DFT (r2SCAN) predicts that the (01-1) surface of V6O11 (P-1) has a γ_surf of 1.21 J/m2.